When a 2D form of Ni2SeTe is calculated with DFT-PBEsol (remark: doubtful), the work function is 5.03 eV.